{"formula": "monoclinic Pb₃SnO₅", "sg": "P2₁", "xc": "DFT-HSE06", "calculated least direct gap [eV]": 3.48}
{"formula": "CuHg2InSe4", "sg": "I-42m", "xc": "DFT-HSE06", "calculated least direct gap [eV]": 0.22, "calculated band gap with spin-orbit coupling [eV]": 0.13}
{"formula": "monoclinic CaSiO₃", "sg": "C2/c", "xc": "DFT-r2SCAN", "calculated least direct gap [eV]": 5.53}
{"formula": "Na2Zn2Si2O7", "sg": "Ama2", "xc": "DFT-HSE06", "calculated least direct gap [eV]": 5.61}
{"formula": "luzonite Ga₀.₇₅Al₀.₂₅As", "sg": "P4̄3m", "xc": "DFT-HSE06", "calculated least direct gap [eV]": 1.67, "calculated band gap with spin-orbit coupling [eV]": 1.55, "expt.": "Ga0.75Al0.25As (alloy, F-43m): band gap = 1.81 eV (film, 300 K, direct, reflectivity)"}
{"formula": "orthorhombic LuAlO₃", "sg": "Pnma", "xc": "DFT-HSE06", "calculated least direct gap [eV]": 7.76, "calculated band gap with spin-orbit coupling [eV]": 7.72}
{"formula": "trechmannite AgAsS₂", "xc": "DFT-HSE06", "calculated least direct gap [eV]": 2.48, "calculated band gap with spin-orbit coupling [eV]": 2.33, "expt.": "AgAsS2 (phase not stated): smallest direct gap = 2.14 eV (293 K, photoconductivity spectral maximum), band gap = 2.08 eV (295 K, indirect, polarization perpendicular to crystal axis, indirect absorption edge)"}
{"formula": "NaZn4As3", "sg": "R-3m", "xc": "DFT-r2SCAN", "calculated least direct gap [eV]": 0.46, "calculated band gap with spin-orbit coupling [eV]": 0.31}
{"formula": "MgP2", "sg": "C2/c", "xc": "DFT-HSE06", "calculated least direct gap [eV]": 1.43}
{"formula": "monoclinic Zn₃Te₂Se", "sg": "Cc", "xc": "DFT-HSE06", "calculated least direct gap [eV]": 2.08, "calculated band gap with spin-orbit coupling [eV]": 1.84, "density [g/cm³]": 5.44, "energy above competing phases [meV/atom]": 14}
{"formula": "FeAlO4", "sg": "P21/c", "xc": "DFT-HSE06", "calculated least direct gap [eV]": 1.07}
{"formula": "tetragonal CdIn₂Se₄", "sg": "I4̄2m", "xc": "DFT-HSE06", "calculated least direct gap [eV]": 1.66, "calculated band gap with spin-orbit coupling [eV]": 1.52, "expt.": "CdIn2Se4 (α, P-42m): smallest direct gap = 1.73 eV (absorption edge), band gap = 1.55 eV (indirect, photoconductivity)"}
{"formula": "SrZrO3", "sg": "Pnma", "xc": "r²SCAN0", "calculated least direct gap [eV]": 6.54, "density [g/cm³]": 5.50, "energy above competing phases [meV/atom]": -40, "expt.": "density = 5.45 g/cm³"}
{"formula": "samarium gallium garnet (Sm₃Ga₅O₁₂)", "xc": "DFT-HSE06", "remark": "4f levels left out", "calculated least direct gap [eV]": 5.11, "calculated band gap with spin-orbit coupling [eV]": 5.08}
{"formula": "tetragonal Cu₂MgGeSe₄", "sg": "I4̄2m", "xc": "DFT-HSE06", "calculated least direct gap [eV]": 1.28, "density [g/cm³]": 4.90, "energy above competing phases [meV/atom]": -4}
{"formula": "tetragonal CuIn₃P₂S₂", "sg": "P4̄m2", "xc": "DFT-HSE06", "calculated least direct gap [eV]": 1.06, "calculated band gap with spin-orbit coupling [eV]": 1.06}
{"formula": "rhombohedral Mg₂InTaO₆", "sg": "R3", "xc": "DFT-HSE06", "calculated least direct gap [eV]": 5.64, "calculated band gap with spin-orbit coupling [eV]": 5.48}
{"formula": "hexagonal Ba₂Ge₅Si₃O₁₈", "sg": "P6̄", "xc": "DFT-r2SCAN", "calculated least direct gap [eV]": 4.34}
{"formula": "rhombohedral Zn₃Al₂S₆", "sg": "R3", "xc": "DFT-HSE06", "calculated least direct gap [eV]": 3.79}
{"formula": "rhombohedral Bi₃InTe₆", "sg": "R3m", "xc": "HSE06+D3", "calculated least direct gap [eV]": 0.76, "calculated band gap with spin-orbit coupling [eV]": 0.00, "density [g/cm³]": 7.92, "energy above competing phases [meV/atom]": 7}
{"formula": "orthorhombic ZnGeN₂", "sg": "Pna2₁", "xc": "r²SCANh", "calculated least direct gap [eV]": 3.13, "calculated band gap with spin-orbit coupling [eV]": 3.13, "density [g/cm³]": 6.12, "energy above competing phases [meV/atom]": -232, "expt.": "band gap = 3.3 eV (orthorhombic), band gap = 3.3 eV (approximate value)"}
{"formula": "monoclinic Hg₂Si₂Sb₃P", "sg": "C2", "xc": "DFT-HSE06", "calculated least direct gap [eV]": 0.41, "calculated band gap with spin-orbit coupling [eV]": 0.31}
{"formula": "tetragonal CuGa₃As₂Te₂", "sg": "P4̄m2", "xc": "DFT-HSE06", "calculated least direct gap [eV]": 0.86}
{"formula": "rhombohedral Ca₃TeO₆", "sg": "R3̄", "xc": "DFT-HSE06", "calculated least direct gap [eV]": 5.39}
{"formula": "monoclinic CaTeO₃", "sg": "P2₁", "xc": "DFT-HSE06", "calculated least direct gap [eV]": 4.13}
{"formula": "tetragonal Bi₂O₂Se", "sg": "I4/mmm", "xc": "HSEsol", "calculated least direct gap [eV]": 2.26, "density [g/cm³]": 9.84}
{"formula": "MgCdSn2(SO4)6", "sg": "R3", "xc": "r²SCANh", "calculated least direct gap [eV]": 4.77, "calculated band gap with spin-orbit coupling [eV]": 4.73, "density [g/cm³]": 3.40, "energy above competing phases [meV/atom]": -8}
{"formula": "tetragonal ordered Mg₀.₄Hg₀.₆S", "sg": "I4̄m2", "xc": "DFT-HSE06", "calculated least direct gap [eV]": 1.65, "calculated band gap with spin-orbit coupling [eV]": 1.64}
{"formula": "tetragonal Ag₂BeGeTe₄", "sg": "I4̄", "xc": "DFT-HSE06", "calculated least direct gap [eV]": 1.20}
{"formula": "tetragonal Na₂LiRhH₄", "sg": "I4/mmm", "xc": "DFT-r2SCAN", "calculated least direct gap [eV]": 0.42, "calculated band gap with spin-orbit coupling [eV]": 0.38}
{"formula": "orthorhombic Lu₃AlO₆", "sg": "Cmc2₁", "xc": "DFT-HSE06", "calculated least direct gap [eV]": 5.89, "calculated band gap with spin-orbit coupling [eV]": 5.78}
{"formula": "orthorhombic LiMg₃(PO₄)(P₂O₇)", "sg": "Pnma", "xc": "DFT-HSE06", "calculated least direct gap [eV]": 7.47}